First-principles data

triclinic Na$_{2}$AgI$_{4}$ in P$\bar{1}$, No. 2 by r²SCAN → magnetic moment per atom 0.00 μ_B/atom
tetragonal BaCo$_{4}$S$_{4}$ in I4/m, No. 87 by r²SCAN → magnetic moment per atom 0.00 μ_B/atom
orthorhombic V$_{5}$Al$_{2}$B$_{4}$ in Immm, No. 71 by r²SCAN → magnetic moment per atom 0.00 μ_B/atom
orthorhombic Cu$_{2}$NiO$_{3}$ in Cccm, No. 66 by r²SCAN → magnetic moment per atom 0.00 μ_B/atom
orthorhombic Y$_{2}$Ru$_{3}$Ge$_{5}$ in Ibam, No. 72 by r²SCAN → magnetic moment per atom 0.00 μ_B/atom
tetragonal Ag$_{2}$Ba$_{2}$MnO$_{2}$Se$_{2}$ in I4/mmm, No. 139 by r²SCAN → magnetic moment per atom 0.00 μ_B/atom
Mn2MoGa in I4/mmm by r²SCAN → magnetic moment per atom 0.00 μ_B/atom
trigonal BaSr$_{2}$Sb$_{2}$ in P$\bar{3}$m1, No. 164 by GGA-PBE → magnetic moment per atom 0.00 μ_B/atom
ZrNi2 in Fd-3m by r²SCAN → magnetic moment per atom 0.00 μ_B/atom
tetragonal thallium iodide in I4/m, No. 87 by r²SCAN → magnetic moment per atom 0.00 μ_B/atom
RaN2 in C2/c by r²SCAN → magnetic moment per atom 0.00 μ_B/atom
rhombohedral Al$_{3}$PS$_{3}$ in R$\bar{3}$m, No. 166 by r²SCAN+rVV10 → magnetic moment per atom 0.00 μ_B/atom
triclinic PSO$_{2}$F$_{5}$ in P1, No. 1 by r²SCAN+D4 → magnetic moment per atom 0.00 μ_B/atom
monoclinic AlI$_{2}$Br in C2/m, No. 12 by r²SCAN+D4 → magnetic moment per atom 0.00 μ_B/atom
alpha-sodium antimony disulfide by r²SCAN → magnetic moment per atom 0.00 μ_B/atom
hexagonal PtCuAl in P6$_{3}$/mmc, No. 194 by r²SCAN → magnetic moment per atom 0.00 μ_B/atom
monoclinic LuFe$_{2}$HfO$_{6}$ in P2$_{1}$, No. 4 by r²SCAN+U → magnetic moment per atom 0.00 μ_B/atom
TlV4O10 in C2/m by r²SCAN (remark: the magnetic order is undecided) → magnetic moment per atom 0.00 μ_B/atom
monoclinic AcTaO$_{4}$ in P2/c, No. 13 by r²SCAN → magnetic moment per atom 0.00 μ_B/atom
triclinic S$_{3}$O$_{3}$F$_{8}$ in P1, No. 1 by r²SCAN+D4 → magnetic moment per atom 0.00 μ_B/atom
tetragonal Sc$_{2}$IrC$_{2}$ in I4/mmm, No. 139 by r²SCAN → magnetic moment per atom 0.00 μ_B/atom
rhombohedral CeYb$_{3}$ThO$_{5}$ in R3m, No. 160 by r²SCAN+U (remark: the magnetic order is undecided) → magnetic moment per atom 0.03 μ_B/atom
Li2NbAs2 in P-3m1 by r²SCAN (remark: the magnetic order is undecided) → magnetic moment per atom 0.13 μ_B/atom
Cs3Zr2F11 in I4/mmm by r²SCAN → magnetic moment per atom 0.00 μ_B/atom